r2SCAN meta-GGA run on polar Pca2₁ phase of ZrO2 with 18.8 cat.% Ti, zero pressure, one Zr26Ti6O64 SQS (remark: not checked against measurements; uncertain, as one strain is very soft) finished: B_H = 130 GPa, polycrystalline shear modulus in the Hill approximation = 79 GPa